crystal; symmetry; method; VIr3–MoIr3 mixing energy (Pm-3m endmembers as reference) [meV per atom]
Ir6MoV; Fm-3m; RPA@r2SCAN; -16.05